Bi₅MnCe₃ (P6₃/mcm) / PBE / ρ_calc 9.74 g/cm3 / E_hull (compound itself excluded from the hull) 56 meV atom⁻¹ / E_coh per atom 3.82 eV per atom / total density of states (TDOS) at E_F 2.14 per eV per atom
trigonal Ge₂Sb₂Te₅ / r2SCAN+rVV10 / magnetic moment 0.00 μ_B/atom
HoLaSeS₂ (Pnma) / PBE / ρ_calc 4.89 g/cm3 / E_hull (compound itself excluded from the hull) 39 meV atom⁻¹
SrLi₂ (P6₃/mmc) / r2SCAN / formation energy from the elements -0.01 eV per atom
Cu₃Y₃O₈ (Cm) / r2SCAN / magnetic moment 0.00 μ_B/atom
NaSmO2 (I41/amd) / HSE06 / V/N 14.7 Å^3/atom
CoSeS (P2₁3) / PBE / formation energy from the elements -0.31 eV per atom
Ni₂Y₉As₅Se₄ (R3̄m) / r2SCAN / magnetic moment 0.00 μ_B/atom
CuSrBSe₃ (Cmcm) / HSE06 / V/N 25.9 Å^3/atom
PdNiTl₂F₆ (Fm3̄m) / r2SCAN+U / V/N 14.7 Å^3/atom
AgLiF₄ (C2/m), gap: HSE06, wavelength: 589, thickness: 500 / r2SCAN with independent particles and HSE06's gap, where absorption reaches 1 per μm (remark: by direct transitions alone, 0.32 eV above the indirect gap) / photon energy at α = 1 × 10⁴ cm⁻¹ 3.23 eV
cubic TaScPb₂O₆ / r2SCAN / ρ_calc 9.10 g/cm3 / E_coh per atom 6.04 eV per atom
BiLuO₃ (P3m1) / r2SCAN / ρ_calc 10.19 g/cm3 / E_hull (compound itself excluded from the hull) 127 meV atom⁻¹ / E_coh per atom 5.47 eV per atom
BaRu(CN)2 (P21/m) / r2SCAN / V/N 20.9 Å^3/atom
YOI (P4/nmm) / DD-r2SCANH with spin-orbit coupling / lowest direct band-to-band transition energy minus band gap in DD-r2SCANH 0.19 eV
VC (P6₃/mmc) / PBE / magnetic moment 0.00 μ_B/atom
EuCuSeF (P4/nmm) / r2SCAN+rVV10 / formation energy from the elements -2.23 eV per atom
CoKO₂ (Ima2) / r2SCAN+U / calculated smallest direct gap 1.44 eV
MnCsTe₂ (I4̄m2), compare: mixture / PBEsol / volume V from the PBE functional revised for solids (PBEsol) 35.10 Å^3/atom / formation energy calculated with the PBEsol functional -0.373 eV per atom / largest magnetic moment on any atom in GGA-PBEsol 3.70 Bohr magnetons
CaHfS2 (P63/mmc) / r2SCAN / ρ_calc 6.12 g/cm3 / E_coh per atom 5.50 eV per atom
TlRbSe (F4̄3m) / r2SCAN+rVV10 / magnetic moment 0.00 μ_B/atom
Th₂Nd₂Si₃S (P4/mmm) / r2SCAN+rVV10 / V/N 26.6 Å^3/atom
Co₂Ba₂O₅ (Cc) / r2SCAN+U / ρ_calc 5.57 g/cm3
Pt₂CaSi₂ (I4/mmm) / r2SCAN / V/N 17.4 Å^3/atom